Simulation summary

Crystal, Space group, Case, Theory, Remark, Result, expt.
HfN3Zr2, P-3m1, -, r2SCAN meta-GGA, doubtful: it includes the strain energy of another functional's geometry, energy of formation -1.99 eV per atom, -
GeSb2Te4 (GST124), R3m, "isolated sheet, 1-layer slab", DFT-LDA, doubtful, electron affinity 5.04 eV, -
CaZrS3 (calcium zirconium sulfide), R32, -, PET-MAD-S 1.6+D3(BJ) (machine-learned potential), -, volume 23.5 Å³ per atom, -
MoS6Se2W3, P3m1, "neutral point defect Mo_W (site 1 of 3), 36-site supercell", HSE06@PBE, -, theoretical widest gap near the Fermi level 1.252 eV; theoretical gap between filled and empty levels 1.252 eV, -
Al12NbTa2W, Pmmm, -, GGA-PBEsol, -, density of states within about 0.4 eV of the Fermi level 0.242 states/eV per atom, -
GeS2, -, "neutral Ge vacancy in a sheet, 36-atom cell", PBE+D3(BJ), -, theoretical widest gap near the Fermi level 0.624 eV; theoretical gap between filled and empty levels 0.495 eV, -
NbS4Ta, P-6m2, "point defect As_S (next to 3 Ta), 1 out of 16", DFT-LDA, -, density of states within about 0.4 eV of the Fermi level 0.646 states/eV per atom, -
Cu, Fm-3m, "(110) surface, 3.8 Å film", PET-MAD-S 1.6 (machine-learned potential), -, surface energy 1.91 J/m², "Cu (fcc, Fm-3m): mean surface energy = 1.7 J/m²"